DFT results

[r²SCAN] amorphous InGaZnO4, O atom (neighbours Ga at 1.81 Å (which has 3 O), Zn at 2.06 Å (4 O), In at 2.19 Å (5 O); 2.81 Å from the defect) at an O vacancy (charge +1; the missing O was bonded to 1 In, 1 Ga and 2 Zn; nearest metals Ga at 1.8 Å, Zn at 2.1 Å, Zn at 2.1 Å, In at 2.7 Å and In at 3.2 Å) (remark: not checked against measurements; a learned potential made the glass; this form is never the stable one in HSE06): ¹⁷O isotropic hfcc = -55.0 MHz, smallest-magnitude principal value of the ¹⁷O hyperfine tensor = -38.6 MHz, ¹⁷O hyperfine tensor eigenvalue of second-largest magnitude = -39.4 MHz, largest-magnitude ¹⁷O A-tensor principal component = -86.9 MHz